Calculated properties

HSE06 hybrid DFT run on t-ZrO2 (space group P42/nmc) co-doped with 3.12% Al and 3.12% Y on cation sites plus 1.56% compensating V_O per O site, fully relaxed, single Zr30AlYO63 SQS (remark: not checked against measurements) finished: shortest cell edge in the pseudocubic setting = 5.078 angstrom, second-longest pseudocubic lattice parameter = 5.078 angstrom, longest pseudocubic lattice parameter = 5.193 angstrom
r²SCAN+rVV10 run on tetragonal (P42/nmc) Hf0.5Zr0.5O2 with In on 12.5% of the cation sites and Nb on 12.5% of the cation sites, stress-free, one quasi-random Hf12Zr12In4Nb4O64 cell (remark: not checked against measurements) finished: shortest cell edge in the pseudocubic setting = 5.067 angstrom, second-longest pseudocubic lattice parameter = 5.068 angstrom, longest pseudocubic lattice parameter = 5.235 angstrom
DFT (PBEsol) run on antipolar orthorhombic (Pbca) HfO2 with Sc on 3.12% of the cation sites and F on 1.56% of the anion sites, stress-free, one quasi-random Hf31ScO63F cell (remark: not checked against measurements) finished: shortest cell edge in the pseudocubic setting = 4.991 angstrom, second-longest pseudocubic lattice parameter = 5.049 angstrom, longest pseudocubic lattice parameter = 5.216 angstrom
DFT (PBEsol) run on tetragonal (P42/nmc) phase of ZrO2 doped with Ca on 6.25% of cation sites, with 3.12% of the O sites vacant for charge compensation, in-plane lattice fixed to the polar phase's (111) plane at -2% biaxial strain, most stable orientation of this phase, one Zr30Ca2O62 special quasirandom structure (remark: not checked against measurements; the tetragonal cell is distorted, and is tetragonal only on average) finished: shortest cell edge in the pseudocubic setting = 5.093 angstrom, second-longest pseudocubic lattice parameter = 5.104 angstrom, longest pseudocubic lattice parameter = 5.126 angstrom
r2SCAN meta-GGA run on nonpolar orthorhombic Pbcn Hf0.5Zr0.5O2 co-doped with 6.25% Ga on the cation sublattice and 3.12% F on the anion sublattice, fully relaxed, single Hf15Zr15Ga2O62F2 SQS (remark: not checked against measurements) finished: shortest cell edge in the pseudocubic setting = 4.931 angstrom, second-longest pseudocubic lattice parameter = 5.208 angstrom, longest pseudocubic lattice parameter = 5.713 angstrom
DFT-LDA run on gadolinium and tantalum co-doped ZrO2, monoclinic P21/c polymorph, 12.5% and 12.5% of cation sites respectively, fully relaxed, single Zr24Gd4Ta4O64 SQS (remark: not checked against measurements) finished: shortest cell edge in the pseudocubic setting = 5.097 angstrom, second-longest pseudocubic lattice parameter = 5.212 angstrom, longest pseudocubic lattice parameter = 5.235 angstrom
DFT-LDA run on tetragonal (P42/nmc) Hf0.5Zr0.5O2 with Gd on 6.25% of the cation sites and compensating vacancies on 1.56% of the O sites, clamped to the polar phase's (001) plane at -1% biaxial strain, in its own lowest orientation, one quasi-random Hf15Zr15Gd2O63 cell (remark: not checked against measurements; the tetragonal cell is distorted, and is tetragonal only on average) finished: shortest cell edge in the pseudocubic setting = 4.965 angstrom, second-longest pseudocubic lattice parameter = 5.056 angstrom, longest pseudocubic lattice parameter = 5.161 angstrom
r2SCAN meta-GGA run on tetragonal (P42/nmc) phase of ZrO2 doped with Cr on 18.8% of cation sites, with 4.69% of the O sites vacant for charge compensation, fully relaxed, single Zr26Cr6O61 SQS (remark: not checked against measurements; the tetragonal cell is distorted, and is tetragonal only on average) finished: shortest cell edge in the pseudocubic setting = 5.053 angstrom, second-longest pseudocubic lattice parameter = 5.089 angstrom, longest pseudocubic lattice parameter = 5.119 angstrom
DFT (PBEsol) run on antipolar Pbca phase of ZrO2 with uncompensated oxygen vacancies at 4.69% of the oxygen sites, no applied stress or strain, modeled with a Zr32O61 cell (remark: not checked against measurements) finished: shortest cell edge in the pseudocubic setting = 5.024 angstrom, second-longest pseudocubic lattice parameter = 5.040 angstrom, longest pseudocubic lattice parameter = 5.249 angstrom
r²SCAN+rVV10 run on antipolar orthorhombic (Pbca) Hf0.5Zr0.5O2 with uncompensated vacancies on 1.56% of the O sites, clamped to the polar phase's (001) plane at -2% biaxial strain, in its own lowest orientation, one quasi-random Hf16Zr16O63 cell (remark: not checked against measurements) finished: shortest cell edge in the pseudocubic setting = 4.939 angstrom, second-longest pseudocubic lattice parameter = 5.144 angstrom, longest pseudocubic lattice parameter = 5.242 angstrom
r2SCAN meta-GGA run on monoclinic (P21/c) HfO2 with Ba on 3.12% of the cation sites and Nb on 6.25% of the cation sites, stress-free, one quasi-random Hf29Nb2BaO64 cell (remark: not checked against measurements) finished: shortest cell edge in the pseudocubic setting = 5.133 angstrom, second-longest pseudocubic lattice parameter = 5.199 angstrom, longest pseudocubic lattice parameter = 5.300 angstrom
r²SCAN+rVV10 run on tetragonal (P42/nmc) phase of ZrO2 doped with Y on 12.5% of cation sites, with 3.12% of the O sites vacant for charge compensation, in-plane lattice fixed to the polar phase's (111) plane at +2% biaxial strain, most stable orientation of this phase, one Zr28Y4O62 special quasirandom structure (remark: not checked against measurements; the tetragonal cell is distorted, and is tetragonal only on average) finished: shortest cell edge in the pseudocubic setting = 5.176 angstrom, second-longest pseudocubic lattice parameter = 5.177 angstrom, longest pseudocubic lattice parameter = 5.204 angstrom
r²SCAN+rVV10 run on nonpolar orthorhombic Pbcn HfO2 co-doped with 3.12% Gd on the cation sublattice and 1.56% F on the anion sublattice, fully relaxed, single Hf31GdO63F SQS (remark: not checked against measurements) finished: shortest cell edge in the pseudocubic setting = 4.925 angstrom, second-longest pseudocubic lattice parameter = 5.211 angstrom, longest pseudocubic lattice parameter = 5.712 angstrom
DFT-LDA run on aluminum and tantalum co-doped HfO2, monoclinic P21/c polymorph, 6.25% and 6.25% of cation sites respectively, in-plane lattice fixed to the polar phase's (001) plane at +2% biaxial strain, most stable orientation of this phase, one Hf28Al2Ta2O64 special quasirandom structure (remark: not checked against measurements) finished: shortest cell edge in the pseudocubic setting = 5.035 angstrom, second-longest pseudocubic lattice parameter = 5.040 angstrom, longest pseudocubic lattice parameter = 5.282 angstrom
DFT-LDA run on tetragonal (P42/nmc) phase of Hf0.5Zr0.5O2 doped with Be on 9.38% of cation sites, with 4.69% of the O sites vacant for charge compensation, fully relaxed, single Zr15Hf14Be3O61 SQS (remark: not checked against measurements) finished: shortest cell edge in the pseudocubic setting = 4.997 angstrom, second-longest pseudocubic lattice parameter = 5.008 angstrom, longest pseudocubic lattice parameter = 5.103 angstrom
DFT (PBEsol) run on antipolar o-ZrO2 (Pbca) with 6.25% Er cation substitution compensated by 1.56% vacancies on the O sublattice, fully relaxed, single Zr30Er2O63 SQS (remark: not checked against measurements) finished: shortest cell edge in the pseudocubic setting = 5.037 angstrom, second-longest pseudocubic lattice parameter = 5.099 angstrom, longest pseudocubic lattice parameter = 5.258 angstrom
r²SCAN+rVV10 run on monoclinic Hf0.5Zr0.5O2, space group P21/c, doped with barium (6.25% of cation sites) and containing 3.12% compensating oxygen vacancies, in-plane lattice fixed to the polar phase's (111) plane at -2% biaxial strain, most stable orientation of this phase, one Hf15Zr15Ba2O62 special quasirandom structure (remark: not checked against measurements) finished: shortest cell edge in the pseudocubic setting = 5.113 angstrom, second-longest pseudocubic lattice parameter = 5.145 angstrom, longest pseudocubic lattice parameter = 5.327 angstrom
DFT-LDA run on antipolar orthorhombic (Pbca) HfO2 with In on 18.8% of the cation sites and compensating vacancies on 4.69% of the O sites, stress-free, one quasi-random Hf26In6O61 cell (remark: not checked against measurements) finished: shortest cell edge in the pseudocubic setting = 5.001 angstrom, second-longest pseudocubic lattice parameter = 5.029 angstrom, longest pseudocubic lattice parameter = 5.168 angstrom
r2SCAN meta-GGA run on HfO2 in the orthorhombic Pbcn structure with 6.25% Sc on the cation sublattice and 1.56% charge-compensating vacancies on the O sublattice, in-plane lattice fixed to the polar phase's (001) plane at -3% biaxial strain, most stable orientation of this phase, one Hf30Sc2O63 special quasirandom structure (remark: not checked against measurements) finished: shortest cell edge in the pseudocubic setting = 4.879 angstrom, second-longest pseudocubic lattice parameter = 5.083 angstrom, longest pseudocubic lattice parameter = 5.808 angstrom
DFT-LDA run on monoclinic (P21/c) ZrO2 with Y on 6.25% of the cation sites and compensating vacancies on 1.56% of the O sites, clamped to the polar phase's (001) plane at +3% biaxial strain, in its own lowest orientation, one quasi-random Zr30Y2O63 cell (remark: not checked against measurements) finished: shortest cell edge in the pseudocubic setting = 5.094 angstrom, second-longest pseudocubic lattice parameter = 5.183 angstrom, longest pseudocubic lattice parameter = 5.377 angstrom
DFT-LDA run on HfO2 + 3.12 at.% Sn (cation basis), orthorhombic Pbca, antipolar, fully relaxed, single Hf31SnO64 SQS (remark: not checked against measurements) finished: shortest cell edge in the pseudocubic setting = 4.950 angstrom, second-longest pseudocubic lattice parameter = 5.002 angstrom, longest pseudocubic lattice parameter = 5.176 angstrom
DFT-LDA run on tetragonal (P42/nmc) ZrO2 with La on 12.5% of the cation sites and compensating vacancies on 3.12% of the O sites, clamped to the polar phase's (111) plane at 0% biaxial strain, in its own lowest orientation, one quasi-random Zr28La4O62 cell (remark: not checked against measurements) finished: shortest cell edge in the pseudocubic setting = 5.112 angstrom, second-longest pseudocubic lattice parameter = 5.113 angstrom, longest pseudocubic lattice parameter = 5.154 angstrom
HSE06 hybrid DFT run on tetragonal (P42/nmc) Hf0.5Zr0.5O2 with Lu on 3.12% of the cation sites and Ta on 3.12% of the cation sites, stress-free, one quasi-random Hf15Zr15LuTaO64 cell (remark: not checked against measurements) finished: shortest cell edge in the pseudocubic setting = 5.069 angstrom, second-longest pseudocubic lattice parameter = 5.071 angstrom, longest pseudocubic lattice parameter = 5.202 angstrom
DFT-LDA run on gallium and tantalum co-doped ZrO2, monoclinic P21/c polymorph, 6.25% and 6.25% of cation sites respectively, fully relaxed, single Zr28Ga2Ta2O64 SQS (remark: not checked against measurements) finished: shortest cell edge in the pseudocubic setting = 5.063 angstrom, second-longest pseudocubic lattice parameter = 5.139 angstrom, longest pseudocubic lattice parameter = 5.241 angstrom
DFT (PBEsol) run on tetragonal (P42/nmc) HfO2 with La on 9.38% of the cation sites and P on 9.38% of the cation sites, stress-free, one quasi-random Hf26La3P3O64 cell (remark: not checked against measurements; the tetragonal cell is distorted, and is tetragonal only on average) finished: shortest cell edge in the pseudocubic setting = 5.123 angstrom, second-longest pseudocubic lattice parameter = 5.131 angstrom, longest pseudocubic lattice parameter = 5.197 angstrom
r2SCAN meta-GGA run on monoclinic (P21/c) Hf0.5Zr0.5O2, clamped to the polar phase's (001) plane at +2% biaxial strain, in its own lowest orientation, one quasi-random Hf16Zr16O64 cell (remark: not checked against measurements) finished: shortest cell edge in the pseudocubic setting = 5.147 angstrom, second-longest pseudocubic lattice parameter = 5.152 angstrom, longest pseudocubic lattice parameter = 5.372 angstrom
r²SCAN+rVV10 run on polar orthorhombic (Pca21) Hf0.5Zr0.5O2 with Al on 6.25% of the cation sites and compensating vacancies on 1.56% of the O sites, clamped to the polar phase's (111) plane at +2% biaxial strain, in its own lowest orientation, one quasi-random Hf15Zr15Al2O63 cell (remark: not checked against measurements) finished: shortest cell edge in the pseudocubic setting = 5.062 angstrom, second-longest pseudocubic lattice parameter = 5.072 angstrom, longest pseudocubic lattice parameter = 5.273 angstrom
DFT-LDA run on dual cation-doped m-ZrO2 (P21/c) with La on 12.5% and Ce on 6.25% of cation sites and charge-compensating vacancies on 3.12% of O sites, fully relaxed, single Zr26La4Ce2O62 SQS (remark: not checked against measurements) finished: shortest cell edge in the pseudocubic setting = 5.183 angstrom, second-longest pseudocubic lattice parameter = 5.240 angstrom, longest pseudocubic lattice parameter = 5.308 angstrom
DFT-LDA run on Al-doped t-HfO2 (P42/nmc, 6.25% cation substitution, 1.56% of O sites vacant for charge compensation, dopants filling successive cation planes normal to the polar-phase c axis), no applied stress or strain, modeled with a Hf30Al2O63 cell (remark: not checked against measurements; the tetragonal cell is distorted, and is tetragonal only on average) finished: shortest cell edge in the pseudocubic setting = 5.001 angstrom, second-longest pseudocubic lattice parameter = 5.024 angstrom, longest pseudocubic lattice parameter = 5.094 angstrom
r²SCAN+rVV10 run on tetragonal (P42/nmc) phase of HfO2 doped with Mg on 6.25% of cation sites, with 3.12% of the O sites vacant for charge compensation, in-plane lattice fixed to the polar phase's (111) plane at +2% biaxial strain, most stable orientation of this phase, one Hf30Mg2O62 special quasirandom structure (remark: not checked against measurements; the tetragonal cell is distorted, and is tetragonal only on average) finished: shortest cell edge in the pseudocubic setting = 5.076 angstrom, second-longest pseudocubic lattice parameter = 5.082 angstrom, longest pseudocubic lattice parameter = 5.168 angstrom
DFT-LDA run on polar orthorhombic (Pca21) Hf0.5Zr0.5O2 with Y on 6.25% of the cation sites and compensating vacancies on 1.56% of the O sites, in-plane lattice fixed to the polar phase's (111) plane at -3% biaxial strain, most stable orientation of this phase, one Hf15Zr15Y2O63 special quasirandom structure (remark: not checked against measurements) finished: shortest cell edge in the pseudocubic setting = 4.976 angstrom, second-longest pseudocubic lattice parameter = 5.009 angstrom, longest pseudocubic lattice parameter = 5.133 angstrom
DFT (PBEsol) run on nonpolar orthorhombic Pbcn polymorph of HfO2 in which Y occupies 6.25% and Ce occupies 3.12% of the metal sites while vacancies on 1.56% of the O sites maintain electroneutrality, fully relaxed, single Hf29Y2CeO63 SQS finished: shortest cell edge in the pseudocubic setting = 4.980 angstrom, second-longest pseudocubic lattice parameter = 5.209 angstrom, longest pseudocubic lattice parameter = 5.660 angstrom